Calculated properties

r²SCAN ΔSCF on r²SCAN+rVV10 geometries gives a C atom (bonded to 3 H and Ga; one of 2 alike) of intact adsorbed GaMe3 on bare AlN(10-10) (coverage 1.08 per nm²) (remark: not checked against measurements; partly dissociated, with a bond stretched by over 18%; at best metastable, as a reacted form is lower) a C 1s BE shift relative to C coordinated to 3 H and one Ga in trimethylgallium (TMG) vapor of -1.15 eV, an initial-state part of the C 1s shift (relative to C bonded to 3 H and Ga in gaseous GaMe3) of 0.12 eV and a final-state (screening) part of the C 1s shift (relative to C bonded to 3 H and Ga in gaseous GaMe3) of -1.27 eV.

PBEsol ΔSCF on r²SCAN+rVV10 geometries predicts that a C atom (bonded to O and 2 C, and to Ru of the surface; one of 2 alike) of intact adsorbed acetylacetone (enol) on adsorbate-free Ru(0001) (coverage 0.99 per nm²) (remark: not checked against measurements) has a core-level C 1s binding-energy shift (relative to C bonded to O and 2 C in gaseous Hacac, 1.31, 1.38 and 1.49 Å from its heavy neighbours, after adding the adsorbate-free surface's work function) of -1.58 eV.

r²SCAN ΔSCF on r²SCAN+rVV10 geometries gives a C atom (in C5H5; bonded to H and 2 C) of reacted MgCp2 (split into C5H5Mg (on Cu) and C5H5 (on Cu)) on adsorbate-free Cu(111) (coverage 1.14 per nm²) (remark: not checked against measurements; other products may be lower) a core-level C 1s binding-energy shift (relative to C bonded to H, 2 C and Mg in gaseous MgCp2, after adding the adsorbate-free surface's work function) of -0.90 eV, an initial-state part of the C 1s shift (relative to C bonded to H, 2 C and Mg in gaseous MgCp2, after adding the adsorbate-free surface's work function) of 1.88 eV and a final-state (screening) part of the C 1s shift (relative to C bonded to H, 2 C and Mg in gaseous MgCp2, after adding the adsorbate-free surface's work function) of -2.78 eV.

PBEsol ΔSCF on r²SCAN+rVV10 geometries gives a C atom (in C9H17HfN2; bonded to H, 2 C and Hf; one of 5 alike) of the adsorbed product of the step Si-H* + HfCp(NMe2)3 → Si-Hf(C5H5)(NMe2)2* + HNMe2 on Si(100)-(2×1), with one H on each dimer atom (coverage 0.85 per nm²) (remark: not checked against measurements; the product may have lower forms) a C 1s core-level shift (CLS) referenced to the C atom with H, 2 C and Hf neighbors in an isolated HfCp(NMe2)3 molecule of -0.33 eV.

PBEsol ΔSCF on r²SCAN geometries predicts that the P_Si-F_i complex in 4H-SiC (4H polytype, charge 0, on the Si site with 4 C at 1.88 to 1.89 Å, atom: C with 1 P at 1.85 Å, 3 Si at 1.87 to 1.98 Å and 1 F at 2.24 Å, 1.8 Å from the defect) (remark: such values missed their lab check) has a C 1s core-level shift relative to the same site in the perfect crystal of 0.52 eV and a C 1s XPS chemical shift vs. the mean of all carbon sites in the defect-free crystal of 0.50 eV.

r²SCAN ΔSCF on r²SCAN+rVV10 geometries predicts that a C atom (bonded to O, and to O and Ga of the surface) of intact adsorbed CO on a-InGaZnO4 (6.9 OH/nm²) (coverage 0.86 per nm²) (remark: not checked against measurements; one small patch, and a learned potential made the glass; the surface is metastable, as it has a lower form; at best metastable, as a reacted form is lower; a bond of the surface opens; less sure, as electrons probably drifted into a level that the hole pulls down) has a ΔBE(C 1s) vs. C bonded to O in CO(g) of -4.03 eV and a final-state relaxation contribution to the C 1s chemical shift from carbon bonded to oxygen in the free CO molecule of -4.20 eV.

HSE06 ΔSCF on r²SCAN+rVV10 geometries predicts that a C atom (bonded to O and 2 C) of intact adsorbed hexafluoroacetylacetone (enol) on surface-hydroxylated m-HfO2(-111) (2.3 OH_t and 2.3 OH_br per nm²) (coverage 0.76 per nm²) (remark: not checked against measurements; at best metastable, as a reacted form is lower; a bond of the surface opens) has a change in carbon 1s binding energy from that of carbon bonded to O and 2 C in gaseous hexafluoroacetylacetone at heavy-atom distances of 1.23, 1.43 and 1.54 Å of -2.39 eV.

r²SCAN ΔSCF on r²SCAN+rVV10 geometries gives a C atom (bonded to 2 H, C and Al, and to Al of the surface) of intact adsorbed AlEt3 on clean (0001) face of Al2O3 in the alpha phase (coverage 0.73 per nm²) (remark: not checked against measurements; at best metastable, as a reacted form is lower) a C 1s binding energy minus that of C with bonds to 2 H, C and Al in triethylaluminium vapour of -0.23 eV, an initial-state part of the C 1s shift (relative to C bonded to 2 H, C and Al in gaseous AlEt3) of 0.81 eV and a final-state (screening) part of the C 1s shift (relative to C bonded to 2 H, C and Al in gaseous AlEt3) of -1.04 eV.

PBEsol ΔSCF on r²SCAN geometries gives the Al_Hf-C_O complex in HfZrO4 [Pc] (polar orthorhombic phase, Hf and Zr in alternate (001) planes, charge +3, on the O site with 2 Hf at 2.04 to 2.13 Å and 1 Zr at 2.17 Å, atom: C with 2 O at 1.29 to 1.31 Å and 1 Al at 1.96 Å, part of the defect) (remark: such values missed their lab check; less sure, as charge may have moved towards the hole) a ΔE_B(C 1s) relative to C_O (q = -2) of 7.86 eV.

r²SCAN ΔSCF on r²SCAN+rVV10 geometries gives a C atom (bonded to 3 H and N; one of 2 alike) of intact adsorbed HNMe2 on clean (110) surface of RuAl (coverage 1.00 per nm²) (remark: not checked against measurements) a core-level C 1s binding-energy shift (relative to C bonded to 3 H and N in gaseous HNMe2, after adding the adsorbate-free surface's work function) of -0.82 eV, an initial-state part of the C 1s shift (relative to C bonded to 3 H and N in gaseous HNMe2, after adding the adsorbate-free surface's work function) of 1.51 eV and a final-state (screening) part of the C 1s shift (relative to C bonded to 3 H and N in gaseous HNMe2, after adding the adsorbate-free surface's work function) of -2.33 eV.

PBEsol ΔSCF on r²SCAN+rVV10 geometries predicts that a C atom (in C8H8O2Ru; bonded to H, 2 C and Ru; C-C 1.43 to 1.51 Å, C-Ru 2.23 Å; one of 2 alike) of the adsorbed product of the step Ru(chd)(CO)3 → Ru(chd)(CO)2* + CO (chd = 1,3-cyclohexadiene) on β-Si3N4(0001) surface with 6.0 NH2 and 6.0 NH groups per nm² (coverage 0.67 per nm²) (remark: not checked against measurements; the product may have lower forms) has a core-level C 1s binding-energy shift (relative to C bonded to H, 2 C and Ru in gaseous Ru(chd)(CO)3, 1.43, 1.51 and 2.22 Å from its heavy neighbours) of -2.17 eV.

r²SCAN ΔSCF on r²SCAN+rVV10 geometries predicts that a C atom (bonded to 2 H and C, and to 3 Mo of the surface) of intact adsorbed C2H4 on adsorbate-free Mo(110) (coverage 0.89 per nm²) (remark: not checked against measurements; at best metastable, as a reacted form is lower) has a binding-energy shift ΔE_B of the C 1s level from that of C bound to 2 H and one C in gaseous C2H4 after addition of the adsorbate-free surface's work function φ of -1.89 eV, an initial-state contribution to the C 1s core-level shift relative to C bonded to 2 H and C in gas-phase C2H4 (work function of the adsorbate-free surface added) of 1.78 eV and a C 1s binding-energy shift due to final-state screening (relative to C with bonds to 2 H and C in C2H4 vapour, after adding the adsorbate-free surface's work function) of -3.67 eV.

HSE06 ΔSCF on r²SCAN+rVV10 geometries gives a C atom (in C8H11O2Si; bonded to H and 2 C; one of 5 alike) of the adsorbed product of the step O-H* + SiPh(OMe)3 → O-SiPh(OMe)2* + MeOH on (101) face of alpha-cristobalite SiO2 carrying 4.9 hydroxyls per square nanometre as single silanols (coverage 0.61 per nm²) (remark: not checked against measurements; the product may have lower forms) a core-level C 1s binding-energy shift (relative to C bonded to H and 2 C in gaseous SiPh(OMe)3, 1.39 and 1.40 Å from its heavy neighbours) of 0.33 eV.

HSE06 ΔSCF on r²SCAN+rVV10 geometries gives a C atom (bonded to 2 C and O) of intact adsorbed hexafluoroacetylacetone (enol) on uncovered (100) face of Si0.5Ge0.5, reconstructed into asymmetric dimers with primitive (2×2) periodicity (coverage 0.82 per nm²) (remark: not checked against measurements; one random arrangement of the alloy; less sure, as electrons probably drifted into a level that the hole pulls down) a change in carbon 1s binding energy from that of carbon bonded to O and 2 C in gaseous hexafluoroacetylacetone at heavy-atom distances of 1.23, 1.43 and 1.54 Å of -3.12 eV.

HSE06 ΔSCF predicts that a C atom (bonded to 1 H at 1.08 Å and 3 Si at 1.85 to 1.89 Å; bonded to the added H; 2.2 Å into the 4H-SiC from the interface) at a Si vacancy with added 4 H (charge 0; 1.9 Å into the 4H-SiC from the interface) in a stack of nitrided SiO2 layer on (11-20)-oriented 4H-SiC (remark: atoms' shifts narrowly missed their lab check; one small model of the interface) has a C 1s binding energy shift with respect to the average in the interior of defect-free 4H-SiC of 0.11 eV.